Computed values

| Compound | Space group | Functional | Remark | ΔHf [eV per atom] |
|---|---|---|---|---|
| Ta2Ti3Si | P63/mmc | LDA | doubtful: it includes the strain energy of another functional's geometry | -0.18 |
| K₂SnWO₆ | P4/mmm | PBEsol | - | -1.99 |